Relaxed structures from a DFT study of a Si dangling bond (backed by one Ge, one O and one Si) near the interface of HfO2/SiO2 on Si0.75Ge0.25(001) strained to Si

They can include metastable forms and reference structures, such as a clean host or a free molecule. Learned potentials proposed many of the starting structures, and made any amorphous part.

A reaction's end (Ge22H6Hf33O130SSi100), relaxed in r2SCAN:
292
Lattice="10.8885 0 0 0 10.8885 0 1.0626 -0.3853 38.1647" pbc="T T T"
O 2.847 2.769 0.073
O 8.317 8.138 0.121
Si 4.052 3.868 0.218
Si 9.48 9.276 0.196
Si 1.599 1.752 0.323
Si 2.003 7.062 0.29
Si 4.075 9.392 0.268
Si 7.21 6.985 0.397
Si 7.507 1.807 0.482
Si 9.148 3.575 0.477
Ge 2.834 0.059 1.53
Si 0.25 8.144 1.491
Si 8.52 0.057 1.628
Si 5.683 2.781 1.6
Si 3.076 5.511 1.632
Ge 5.593 8.186 1.62
Ge 8.31 5.393 1.724
Ge 0.072 2.758 1.756
Si 4.301 1.379 2.925
Ge 1.564 4.214 2.985
Si 9.815 6.793 2.95
Si 1.527 9.526 2.959
Ge 7.026 9.618 2.958
Si 6.923 4.096 3.125
Si 4.343 6.811 3.1
Si 9.772 1.297 3.166
Ge 2.939 2.739 4.343
Ge 8.409 8.164 4.333
Si 5.62 0.046 4.359
Si 8.352 2.718 4.416
Si 0.209 5.51 4.419
Si 2.919 8.204 4.358
Si 0.265 -0.042 4.458
Si 5.658 5.477 4.503
Si 6.982 1.37 5.739
Si 1.574 6.853 5.738
Si 1.597 1.371 5.788
Si 4.265 4.107 5.77
Si 9.743 4.1 5.765
Si 7.05 6.837 5.809
Si 9.748 9.521 5.76
Si 4.294 9.554 5.754
Si 2.975 0.047 7.149
Ge 8.361 0.006 7.12
Si 0.218 2.736 7.143
Ge 5.617 2.719 7.129
Ge 2.913 5.484 7.146
Ge 11.076 8.145 7.149
Si 8.419 5.479 7.152
Si 5.666 8.201 7.15
Si 9.745 1.371 8.505
Si 1.551 4.107 8.533
Ge 7.008 4.125 8.515
Si 4.325 6.824 8.525
Si 7.015 9.542 8.55
Ge 1.581 9.56 8.515
Si 4.299 1.375 8.573
Si 9.731 6.803 8.584
Si 5.692 0.031 9.922
Si 11.046 -0.01 9.877
Ge 8.364 2.704 9.922
Si 2.957 2.799 9.889
Si 11.102 5.449 9.931
Si 5.646 5.475 9.918
Ge 2.972 8.176 9.938
Si 8.371 8.191 9.929
Si 1.565 1.373 11.095
Si 4.326 4.13 11.336
Si 9.708 4.111 11.263
Si 1.57 6.805 11.306
Si 6.994 6.834 11.267
Si 9.711 9.548 11.338
Si 4.383 9.554 11.28
Si 7.007 1.355 11.373
Ge 2.961 0.098 12.494
Ge 11.048 2.617 12.494
Si 5.676 2.748 12.743
Si 2.989 5.542 12.684
Ge 8.338 5.476 12.67
Ge 5.691 8.178 12.743
Si 11.108 8.176 12.668
Si 8.344 -0.008 12.771
Ge 1.58 4.013 13.795
Si 1.642 9.595 13.873
Si 4.303 1.336 14.04
Si 9.754 1.336 14.06
Si 9.745 6.845 14.058
Si 6.99 4.127 14.154
Si 4.217 6.934 14.192
Ge 7.057 9.539 14.316
Si 10.954 5.183 15.127
Si 2.653 2.48 15.207
Si 0.526 0.18 15.28
Si 8.719 3.003 15.327
Si 5.821 5.775 15.442
Si 3.28 8.827 15.355
Si 5.088 10.447 15.375
Si 8.266 7.85 15.601
O 1.567 1.365 15.703
O 9.859 4.122 15.799
O 7.019 6.825 15.808
S 1.698 6.001 16.233
O 3.089 3.212 16.585
O 8.148 2.253 16.663
O 11.166 10.293 16.715
H 5.337 0.009 16.775
O 5.161 5.4 16.887
O 2.541 8.833 16.859
H 1.126 6.837 17.103
O 8.928 8.032 17.105
H 7.936 5.665 17.71
Si 1.276 9.447 17.693
Si 2.576 3.33 18.116
O 6.397 3.488 18.134
Si 7.825 2.72 18.179
O 10.191 5.917 18.173
O 1.024 3.824 18.271
Si 5.266 4.632 18.297
H 7.558 5.936 18.279
O 11.239 8.278 18.346
Si 9.819 7.489 18.358
O 9.175 3.512 18.66
O 2.729 1.874 18.783
O 3.761 4.236 18.776
Si 10.509 4.454 18.827
O 1.897 10.288 18.915
O 7.489 1.463 19.112
O 5.845 5.551 19.504
Si 2.062 0.779 19.743
O 9.034 7.718 19.785
O 0.572 1.335 20.104
O 6.674 10.054 20.147
Si 7.541 0.529 20.417
O 10.715 4.698 20.402
O 9.138 0.245 20.618
Si 6.347 5.162 20.997
O 2.922 0.564 21.085
Si 10.385 1.036 21.246
O 7.804 4.519 21.243
Si 9.197 7.973 21.387
Hf 5.988 8.788 21.475
O 5.264 4.118 21.641
O 6.361 6.642 21.688
O 7.071 1.199 21.804
O 3.245 5.74 21.842
O 10.36 8.941 21.756
Hf 9.693 4.449 22.005
O 10.004 2.405 22.101
O 4.136 8.219 22.053
O 9.311 6.563 22.24
O 7.849 8.549 22.203
O 1.538 7.68 22.322
O 2.818 3.131 22.362
Si 3.865 4.345 22.383
O 11.038 0.271 22.519
Si 3.003 7.171 22.541
O 5.395 10.258 22.741
Hf 3.124 1.023 22.994
O 11.271 4.804 23.319
Hf 0.681 9.219 23.297
Hf 7.569 6.624 23.498
O 2.572 9.934 23.471
Hf 6.564 0.844 23.696
O 4.89 1.951 23.753
O 1.563 1.8 23.93
O 3.819 4.587 24.037
O 6.453 4.999 23.988
Hf 10.413 1.524 24.146
O 8.841 4.855 24.118
O 8.386 1.969 24.18
O 3.337 7.194 24.216
O 5.872 7.606 24.211
Hf 4.431 9.178 24.29
Hf 1.821 3.818 24.353
O 11.448 7.813 24.829
Hf 10.414 6.02 24.904
O 10.613 10.578 24.905
O 8.717 7.442 24.952
O 6.203 10.143 25.056
O 3.697 0.336 25.22
Hf 7.485 3.596 25.183
Hf 5.027 5.915 25.155
O 10.973 3.07 25.436
O 1.363 5.471 25.642
O 6.562 1.662 25.716
Hf 4.528 2.193 25.894
O 2.699 2.997 26.076
O 5.574 4.004 26.101
Hf 2.144 7.306 26.176
O 3.704 8.765 26.193
O 6.686 6.259 26.491
O 3.747 6.015 26.677
O 8.582 9.755 26.689
O 9.769 5.98 26.776
Hf 6.798 -0.257 26.922
Hf 8.281 7.574 26.948
O 1.434 0.759 27.011
O 1.267 9.105 27.033
Hf 10.502 10.399 26.959
O 7.982 3.745 27.073
Hf 3.002 10.463 27.066
O 9.903 1.433 27.193
Hf 0.923 2.699 27.329
O 4.675 0.874 27.517
O 6.473 8.801 27.718
Hf 6.495 4.902 28.06
O 1.932 6.892 28.238
O 9.961 7.935 28.179
O 7.25 1.117 28.357
O 10.373 3.898 28.368
Hf 8.86 2.478 28.539
O 2.223 3.781 28.487
O 4.889 3.651 28.616
Hf 3.364 5.458 28.658
O 8.007 6.161 28.715
Hf 9.939 5.839 28.914
O 5.211 6.371 29.014
O 2.755 9.709 29.027
O 10.604 10.32 29.041
Hf 0.821 8.497 29.141
Hf 5.583 1.864 29.368
O 0.911 1.852 29.507
O 7.284 3.455 29.565
Hf 5.751 8.313 29.55
O 5.395 10.469 29.823
O 3.714 1.492 30.058
O 11.052 6.923 30.275
O 9.265 1.867 30.435
Hf 2.344 2.954 30.363
O 2.894 5.097 30.545
O 7.37 8.193 30.525
Hf 10.886 0.476 30.748
Hf 3.591 10.347 30.68
O 9.522 4.655 30.894
O 4.384 8.453 31.046
O 0.908 9.347 31.049
O 5.836 2.49 31.397
Hf 7.915 3.229 31.555
O 1.933 0.842 31.761
O 1.038 3.673 31.811
Si 10.56 4.49 32.112
Si 7.695 8.391 32.095
O 3.485 3.363 32.233
O 7.057 4.916 32.224
Hf 11.149 7.853 32.3
O 9.865 0.078 32.436
O 2.376 7.196 32.419
O 9.156 7.829 32.363
O 7.445 9.938 32.467
Hf 2.497 5.168 32.619
Si 4.818 2.585 32.672
O 7.789 1.69 32.787
O 11.217 5.798 32.782
O 6.482 7.577 32.908
O 3.198 9.822 32.858
O 4.25 1.1 33.042
Si 8.391 0.23 33.078
Si 2.736 0.46 33.148
O 4.707 5.927 33.096
Hf 4.038 7.935 33.117
O 9.736 3.571 33.208
Si 6.357 5.923 33.241
O 5.431 3.307 34.001
O 11.187 8.71 34.087
O 1.911 0.766 34.465
O 2.422 5.173 34.58
O 8.245 0.046 34.702
O 7.172 5.825 34.652
Si 9.961 3.419 34.87
O 3.4 7.588 34.973
O 11.491 2.872 35.202
O 8.77 2.491 35.41
O 9.624 4.9 35.409
O 9.246 7.457 35.39
O 3.473 2.534 35.475
Si 5.101 2.787 35.528
Si 10.745 8.126 35.517
Si 1.941 1.953 35.58
Si 8.476 6.048 35.607
Si 2.423 6.427 35.599
Si 7.788 1.223 35.709
O 6.176 1.55 35.664
O 11.804 6.959 35.88
O 5.44 3.785 36.774
O 10.809 9.204 36.762
O 1.849 1.265 37.043
O 2.835 5.853 37.067
O 7.865 5.973 37.109
O 8.114 0.758 37.212
H 5.79 9.577 37.225
H 10.711 3.627 37.325
O 4.024 7.907 37.959

A reaction's end (Ge22H6Hf33O130SSi100), relaxed in HSE06:
292
Lattice="10.8885 0 0 0 10.8885 0 1.0626 -0.3853 38.1647" pbc="T T T"
O 2.843 2.764 0.111
Si 4.048 3.857 0.235
O 8.312 8.139 0.156
Si 9.479 9.269 0.209
Si 1.598 1.744 0.342
Si 2.001 7.067 0.298
Si 4.067 9.396 0.288
Si 7.205 6.985 0.41
Si 7.498 1.801 0.504
Si 9.133 3.566 0.504
Si 0.246 8.14 1.507
Ge 2.829 0.059 1.557
Si 8.517 0.051 1.641
Si 5.675 2.776 1.622
Si 3.071 5.511 1.638
Ge 5.584 8.184 1.635
Ge 8.3 5.391 1.744
Ge 0.063 2.754 1.771
Si 4.295 1.379 2.947
Ge 1.555 4.219 2.994
Si 9.81 6.793 2.963
Si 1.516 9.524 2.977
Ge 7.017 9.619 2.971
Si 6.911 4.095 3.142
Si 4.333 6.807 3.114
Si 9.764 1.293 3.18
Ge 8.401 8.163 4.344
Si 5.612 0.046 4.375
Ge 2.928 2.743 4.354
Si 8.345 2.717 4.425
Si 0.2 5.511 4.433
Si 2.91 8.203 4.368
Si 0.257 -0.042 4.472
Si 5.648 5.478 4.517
Si 6.974 1.373 5.748
Si 1.563 6.859 5.749
Si 1.585 1.374 5.799
Si 4.253 4.111 5.781
Si 9.732 4.101 5.774
Si 7.04 6.837 5.821
Si 9.738 9.524 5.77
Si 4.283 9.553 5.764
Ge 8.353 0.009 7.129
Ge 5.609 2.723 7.136
Si 2.965 0.05 7.156
Si 0.207 2.739 7.151
Ge 2.902 5.489 7.154
Si 8.409 5.479 7.162
Si 5.654 8.202 7.158
Ge 11.066 8.153 7.162
Si 9.734 1.378 8.514
Si 1.538 4.113 8.538
Ge 6.995 4.128 8.529
Si 4.314 6.828 8.535
Ge 1.567 9.576 8.53
Si 4.29 1.377 8.576
Si 9.719 6.805 8.589
Si 7.003 9.543 8.553
Si 5.687 0.036 9.921
Si 11.031 0.009 9.894
Ge 8.354 2.708 9.936
Si 2.947 2.804 9.884
Si 5.628 5.477 9.93
Si 11.092 5.455 9.936
Ge 2.959 8.185 9.943
Si 8.354 8.189 9.928
Si 1.549 1.407 11.106
Si 4.306 4.123 11.341
Si 9.697 4.125 11.269
Si 1.556 6.815 11.312
Si 6.979 6.836 11.273
Si 4.371 9.57 11.276
Si 9.688 9.551 11.331
Si 6.994 1.353 11.382
Ge 2.953 0.121 12.484
Ge 11.056 2.669 12.519
Si 5.656 2.744 12.747
Si 2.976 5.546 12.682
Ge 8.325 5.481 12.68
Ge 5.678 8.195 12.736
Si 11.083 8.187 12.659
Si 8.331 -0.017 12.773
Si 1.63 9.61 13.841
Ge 1.562 4.083 13.859
Si 9.763 1.328 14.03
Si 4.279 1.344 14.054
Si 9.736 6.856 14.061
Si 6.981 4.107 14.152
Si 4.231 6.913 14.173
Ge 7.036 9.529 14.328
Si 2.634 2.514 15.211
Si 10.911 5.215 15.205
Si 0.535 0.194 15.264
Si 8.712 2.964 15.3
Si 3.24 8.782 15.308
Si 5.838 5.764 15.44
Si 5.044 10.421 15.358
Si 8.252 7.84 15.614
O 1.561 1.385 15.702
O 9.808 4.106 15.756
O 7.042 6.78 15.877
H 0.784 5.816 16.319
O 8.215 2.17 16.64
O 3.049 3.306 16.562
O 11.169 10.28 16.678
H 5.273 -0.046 16.773
O 2.449 8.689 16.778
O 5.137 5.41 16.869
O 8.888 8.074 17.115
Si 1.256 9.4 17.642
O 6.472 3.498 17.959
Si 7.882 2.715 18.128
Si 2.591 3.385 18.11
O 1.078 3.997 18.234
Si 5.336 4.603 18.249
O 10.071 5.938 18.158
H 5.721 8.161 18.296
Si 9.793 7.518 18.355
O 11.212 8.292 18.353
O 9.224 3.513 18.599
O 2.672 1.909 18.732
O 3.844 4.202 18.766
Si 10.509 4.509 18.804
H 4.21 9.279 18.834
O 1.977 10.285 18.797
O 7.5 1.537 19.134
S 4.654 8.037 19.103
O 6.005 5.48 19.434
Si 2.063 0.767 19.677
O 9.019 7.756 19.781
O 0.564 1.269 20.047
O 6.697 10.137 20.159
Si 7.553 0.593 20.434
O 10.704 4.719 20.377
O 9.14 0.281 20.627
O 2.929 0.559 21.012
Si 6.377 5.146 20.981
Si 10.408 1.038 21.233
O 7.816 4.502 21.28
Si 9.168 7.983 21.386
Hf 5.941 8.785 21.381
O 5.254 4.13 21.59
O 6.335 6.624 21.66
O 7.082 1.268 21.811
O 3.255 5.76 21.849
O 10.323 8.939 21.8
Hf 9.711 4.463 22.005
O 10.057 2.416 22.081
O 9.294 6.565 22.22
O 4.154 8.23 22.196
O 7.798 8.529 22.159
O 2.829 3.138 22.326
O 1.554 7.7 22.32
Si 3.872 4.351 22.363
O 11.064 0.274 22.499
Si 3 7.166 22.589
O 5.362 10.29 22.706
Hf 3.134 1.012 22.942
O 11.279 4.813 23.319
Hf 0.682 9.226 23.306
Hf 7.549 6.624 23.48
O 2.567 9.958 23.463
Hf 6.553 0.84 23.672
O 4.872 1.942 23.735
O 1.589 1.809 23.901
O 3.831 4.575 24.018
O 6.461 4.99 23.993
Hf 10.435 1.531 24.126
O 8.849 4.851 24.104
O 8.408 1.968 24.177
O 5.87 7.574 24.248
Hf 1.834 3.817 24.349
O 3.317 7.162 24.252
Hf 4.451 9.17 24.266
O 11.449 7.812 24.831
Hf 10.411 6.02 24.901
O 8.709 7.419 24.943
O 10.63 10.592 24.896
O 6.227 10.13 25.026
O 3.715 0.324 25.226
Hf 7.496 3.589 25.178
Hf 5.032 5.891 25.171
O 10.995 3.054 25.426
O 1.357 5.466 25.639
O 6.559 1.656 25.679
Hf 4.524 2.177 25.868
O 2.703 2.998 26.068
O 5.58 3.987 26.104
Hf 2.149 7.298 26.18
O 3.696 8.763 26.177
O 6.689 6.245 26.508
O 3.746 6.004 26.689
O 8.601 9.745 26.681
O 9.764 5.977 26.773
Hf 6.819 -0.262 26.894
Hf 8.288 7.559 26.944
O 1.449 0.755 27.015
O 1.272 9.102 27.038
Hf 10.52 10.407 26.953
O 7.977 3.73 27.076
Hf 3.015 10.453 27.063
O 9.923 1.436 27.202
Hf 0.932 2.694 27.328
O 4.683 0.882 27.509
O 6.489 8.813 27.718
Hf 6.504 4.895 28.07
O 1.939 6.886 28.243
O 9.968 7.913 28.183
O 7.252 1.115 28.334
O 10.375 3.892 28.366
Hf 8.864 2.473 28.538
O 2.23 3.77 28.493
O 4.899 3.662 28.642
Hf 3.374 5.451 28.666
O 8.016 6.152 28.72
Hf 9.947 5.838 28.911
O 5.213 6.38 29.019
O 2.767 9.7 29.03
O 10.613 10.309 29.033
Hf 0.825 8.49 29.137
Hf 5.587 1.853 29.361
O 0.916 1.847 29.523
Hf 5.762 8.321 29.55
O 7.291 3.437 29.572
O 5.396 10.471 29.818
O 3.722 1.489 30.063
O 11.054 6.918 30.277
O 9.259 1.845 30.43
Hf 2.35 2.95 30.369
O 2.888 5.084 30.549
O 7.375 8.21 30.533
Hf 10.885 0.465 30.744
Hf 3.597 10.347 30.682
O 9.537 4.623 30.921
O 0.902 9.338 31.045
O 4.406 8.464 31.057
O 5.85 2.469 31.408
Hf 7.922 3.215 31.559
O 1.941 0.826 31.766
O 1.058 3.663 31.832
Si 10.579 4.471 32.133
Si 7.711 8.391 32.099
O 3.505 3.364 32.23
O 7.07 4.898 32.247
Hf 11.158 7.842 32.299
O 9.877 0.075 32.441
O 2.394 7.191 32.424
O 9.168 7.828 32.358
O 7.464 9.932 32.493
Hf 2.512 5.164 32.623
Si 4.826 2.575 32.676
O 7.814 1.686 32.801
O 11.237 5.789 32.779
O 6.505 7.569 32.91
O 3.21 9.819 32.864
O 4.248 1.098 33.049
Si 8.411 0.227 33.092
O 4.731 5.932 33.108
Hf 4.055 7.932 33.118
Si 2.74 0.452 33.154
O 9.772 3.563 33.244
Si 6.379 5.921 33.25
O 5.427 3.289 34.013
O 11.187 8.693 34.095
O 1.919 0.765 34.471
O 2.439 5.183 34.586
O 8.266 0.046 34.716
O 7.189 5.828 34.663
Si 9.983 3.411 34.9
O 3.422 7.593 34.979
O 11.508 2.863 35.245
O 8.797 2.478 35.436
O 9.628 4.885 35.443
O 9.266 7.441 35.412
O 3.486 2.51 35.501
Si 5.109 2.767 35.539
Si 10.76 8.116 35.527
Si 1.954 1.934 35.599
Si 8.487 6.04 35.625
Si 2.446 6.435 35.601
Si 7.806 1.218 35.722
O 6.196 1.544 35.671
O 11.831 6.966 35.892
O 5.441 3.757 36.794
O 10.811 9.188 36.779
O 1.866 1.24 37.059
O 2.851 5.865 37.073
O 7.867 5.978 37.123
O 8.112 0.762 37.232
H 5.782 9.586 37.248
H 10.69 3.616 37.35
O 4.009 7.922 37.985

A reaction's end (Ge22H6Hf33O130SSi100), relaxed in HSE06:
292
Lattice="10.8885 0 0 0 10.8885 0 1.0626 -0.3853 38.1647" pbc="T T T"
O 2.862 2.754 0.103
Si 4.062 3.853 0.24
O 8.332 8.13 0.155
Si 9.493 9.265 0.218
Si 1.613 1.739 0.339
Si 2.014 7.061 0.3
Si 4.085 9.386 0.289
Si 7.221 6.981 0.415
Si 7.511 1.797 0.505
Si 9.148 3.558 0.505
Si 0.261 8.133 1.51
Ge 2.843 0.049 1.554
Si 8.527 0.044 1.643
Si 5.689 2.768 1.625
Si 3.082 5.502 1.641
Ge 5.599 8.175 1.639
Ge 8.315 5.382 1.744
Ge 0.078 2.743 1.771
Si 4.31 1.366 2.945
Ge 1.571 4.204 2.994
Si 9.827 6.78 2.963
Si 1.534 9.513 2.978
Ge 7.033 9.607 2.974
Si 6.928 4.083 3.144
Si 4.349 6.795 3.115
Si 9.779 1.281 3.181
Ge 8.417 8.148 4.344
Si 5.627 0.032 4.374
Ge 2.944 2.728 4.354
Si 8.361 2.704 4.426
Si 0.215 5.494 4.431
Si 2.927 8.19 4.37
Si 5.663 5.464 4.518
Si 0.272 10.832 4.473
Si 6.99 1.356 5.747
Si 1.581 6.838 5.745
Si 1.603 1.357 5.8
Si 4.27 4.094 5.781
Si 9.751 4.084 5.774
Si 7.057 6.821 5.821
Si 4.301 9.538 5.765
Si 9.754 9.506 5.77
Ge 8.367 -0.01 7.128
Ge 5.623 2.703 7.134
Si 2.982 0.032 7.157
Si 0.225 2.72 7.152
Ge 2.917 5.469 7.154
Si 8.428 5.461 7.161
Ge 11.082 8.127 7.156
Si 5.673 8.185 7.158
Si 9.753 1.355 8.511
Si 1.556 4.09 8.541
Ge 7.016 4.104 8.521
Si 4.332 6.808 8.529
Ge 1.588 9.543 8.519
Si 4.306 1.359 8.58
Si 9.739 6.785 8.591
Si 7.021 9.525 8.556
Si 5.7 0.015 9.925
Si 11.05 -0.028 9.878
Ge 8.371 2.682 9.931
Si 2.964 2.783 9.893
Si 11.109 5.432 9.939
Si 5.65 5.455 9.916
Ge 2.979 8.16 9.941
Si 8.377 8.172 9.93
Si 1.569 1.354 11.09
Si 4.336 4.111 11.337
Si 9.714 4.093 11.265
Si 1.58 6.788 11.311
Si 6.996 6.814 11.259
Si 4.388 9.543 11.277
Si 9.717 9.53 11.338
Si 7.014 1.328 11.384
Ge 2.965 0.084 12.494
Ge 11.054 2.594 12.491
Si 5.681 2.726 12.744
Si 3.007 5.528 12.683
Ge 8.335 5.456 12.665
Ge 5.696 8.163 12.727
Si 11.114 8.16 12.664
Si 8.351 -0.041 12.78
Ge 1.596 3.994 13.782
Si 1.647 9.577 13.871
Si 4.306 1.32 14.042
Si 9.745 6.828 14.041
Si 9.763 1.312 14.058
Si 6.994 4.101 14.154
Si 4.237 6.924 14.184
Ge 7.058 9.492 14.317
Si 10.958 5.167 15.094
Si 2.66 2.471 15.212
Si 0.54 0.168 15.277
Si 8.735 2.985 15.32
Si 3.283 8.805 15.347
Si 5.84 5.761 15.435
Si 5.089 10.419 15.357
Si 8.273 7.8 15.606
O 1.575 1.355 15.695
O 9.876 4.104 15.766
O 7.077 6.733 15.87
S 1.681 6.01 16.202
O 3.085 3.218 16.583
O 8.198 2.247 16.674
O 11.185 10.278 16.709
H 5.333 -0.022 16.758
O 5.122 5.426 16.86
O 2.556 8.822 16.857
H 1.09 6.849 17.053
O 8.94 8.012 17.099
H 7.749 10.71 17.257
H 8.307 10.242 17.398
Si 1.293 9.438 17.689
O 6.488 3.594 18.037
Si 2.611 3.353 18.121
Si 7.866 2.762 18.17
O 10.122 5.911 18.169
O 1.073 3.887 18.295
Si 5.314 4.676 18.266
O 11.253 8.265 18.335
Si 9.824 7.492 18.358
O 9.228 3.506 18.668
O 2.733 1.893 18.78
O 3.831 4.226 18.768
Si 10.535 4.478 18.834
O 1.906 10.298 18.903
O 7.437 1.573 19.153
O 5.932 5.594 19.451
Si 2.07 0.79 19.731
O 9.052 7.752 19.783
O 0.584 1.341 20.099
O 6.668 10.118 20.143
Si 7.535 0.59 20.418
O 10.73 4.744 20.402
O 9.135 0.308 20.58
Si 6.372 5.22 20.966
O 2.931 0.589 21.074
Si 10.384 1.071 21.232
O 7.816 4.574 21.253
Si 9.208 8.007 21.383
Hf 5.997 8.835 21.461
O 5.272 4.194 21.604
O 6.366 6.693 21.664
O 7.091 1.227 21.824
O 3.245 5.79 21.84
O 10.366 8.971 21.763
Hf 9.705 4.489 22.001
O 10.016 2.442 22.086
O 4.154 8.261 22.056
O 9.321 6.601 22.238
O 7.857 8.582 22.186
O 1.558 7.736 22.319
O 2.854 3.175 22.355
Si 3.884 4.401 22.369
O 11.013 0.301 22.513
Si 3.017 7.22 22.541
O 5.415 10.288 22.75
Hf 3.141 1.063 22.977
O 11.274 4.833 23.321
Hf 0.694 9.263 23.296
Hf 7.574 6.659 23.485
O 2.587 9.982 23.467
Hf 6.581 0.873 23.707
O 4.901 1.973 23.756
O 1.573 1.845 23.891
O 3.837 4.636 24.021
O 6.468 5.038 23.992
Hf 10.428 1.568 24.131
O 8.851 4.89 24.111
O 8.401 2.011 24.186
O 3.349 7.24 24.214
O 5.882 7.634 24.213
Hf 1.84 3.857 24.346
Hf 4.444 9.215 24.293
O 11.458 7.853 24.826
Hf 10.422 6.058 24.896
O 8.722 7.461 24.948
O 10.636 10.632 24.907
O 6.218 10.176 25.067
O 3.711 0.364 25.231
Hf 7.496 3.636 25.186
Hf 5.043 5.945 25.159
O 11.002 3.094 25.431
O 1.374 5.511 25.624
O 6.575 1.698 25.711
Hf 4.541 2.215 25.889
O 2.714 3.029 26.058
O 5.585 4.034 26.099
Hf 2.155 7.34 26.175
O 3.71 8.8 26.192
O 6.699 6.286 26.499
O 3.753 6.051 26.675
O 8.607 9.784 26.692
O 9.784 6.016 26.772
Hf 6.822 -0.229 26.93
Hf 8.299 7.598 26.949
O 1.457 0.791 27.022
O 1.281 9.139 27.04
Hf 10.526 10.444 26.958
O 7.987 3.773 27.08
Hf 3.019 10.49 27.078
O 9.93 1.473 27.208
Hf 0.937 2.729 27.326
O 4.694 0.907 27.517
O 6.506 8.834 27.73
Hf 6.512 4.934 28.066
O 1.943 6.919 28.233
O 9.975 7.95 28.188
O 7.266 1.152 28.356
O 10.388 3.93 28.368
Hf 8.875 2.514 28.547
O 2.244 3.8 28.484
O 4.912 3.685 28.627
Hf 3.375 5.486 28.655
O 8.025 6.189 28.714
Hf 9.957 5.873 28.912
O 5.217 6.406 29.013
O 2.772 9.734 29.038
O 10.624 10.343 29.037
Hf 0.832 8.524 29.142
Hf 5.601 1.894 29.371
O 0.926 1.882 29.523
O 7.301 3.479 29.577
Hf 5.773 8.343 29.559
O 5.409 10.492 29.814
O 3.736 1.518 30.064
O 11.067 6.948 30.276
O 9.273 1.884 30.434
Hf 2.363 2.982 30.365
O 2.901 5.115 30.539
O 7.383 8.222 30.542
Hf 10.898 0.497 30.748
Hf 3.614 10.376 30.687
O 9.547 4.657 30.921
O 0.906 9.367 31.049
O 4.415 8.49 31.06
O 5.861 2.503 31.41
Hf 7.935 3.248 31.566
O 1.952 0.852 31.764
O 1.07 3.694 31.825
Si 10.59 4.5 32.133
Si 7.72 8.415 32.106
O 3.517 3.395 32.225
O 7.08 4.93 32.249
Hf 11.167 7.871 32.307
O 9.886 0.104 32.439
O 2.405 7.22 32.425
O 9.178 7.854 32.364
O 7.473 9.96 32.483
Hf 2.523 5.194 32.62
Si 4.835 2.605 32.678
O 7.822 1.712 32.798
O 11.248 5.817 32.778
O 6.515 7.598 32.922
O 3.222 9.846 32.864
O 4.257 1.126 33.041
Si 8.419 0.253 33.089
O 4.741 5.96 33.106
Hf 4.063 7.959 33.128
Si 2.75 0.479 33.153
O 9.783 3.586 33.239
Si 6.388 5.948 33.256
O 5.435 3.313 34.017
O 11.196 8.714 34.102
O 1.926 0.785 34.467
O 2.451 5.201 34.579
O 8.274 0.064 34.71
O 7.197 5.847 34.667
Si 9.994 3.428 34.898
O 3.428 7.608 34.982
O 11.52 2.881 35.241
O 8.808 2.493 35.429
O 9.638 4.902 35.439
O 9.274 7.456 35.413
O 3.496 2.527 35.497
Si 5.12 2.784 35.542
Si 10.768 8.13 35.533
Si 1.965 1.951 35.601
Si 8.497 6.055 35.629
Si 2.454 6.446 35.603
Si 7.816 1.234 35.721
O 6.206 1.56 35.664
O 11.838 6.975 35.886
O 5.454 3.767 36.8
O 10.824 9.195 36.788
O 1.879 1.248 37.055
O 2.857 5.866 37.07
O 7.879 5.982 37.125
O 8.124 0.77 37.226
H 5.8 9.574 37.248
H 10.699 3.605 37.349
O 4.029 7.91 37.983
